First-principles data

ordered Hf0.5Zr0.5O2 (space group #59), (010) face, 3.6 Å thick film by PBE → ionization potential 6.3 eV
B1 YN, (001) face, 12.3 Å thick film by PW91 → ionization potential 3.2 eV
GeBi2Te4 (space group #166), nanosheet, 2L by LDA → ionization potential 5.1 eV
InGaSbAs (space group #160), (11-20) face, 6.6 Å thick film by PBE → ionization potential 4.8 eV
beta-InSe, nanosheet, number of layers: 1 by PBEsol+D3(BJ) → ionization potential 6.0 eV
rock-salt ScN (space group #225), (001) face, 9.0 Å thick film by LAK → ionization potential 3.8 eV
HgZnSeTe (space group P3m1), (11-20) surface, 8.5 Å film by PBEsol → ionization potential 5.3 eV
SiO2, slab model of the (0001) surface, film thickness ~13 Å by r2SCAN+rVV10 → ionization potential 8.7 eV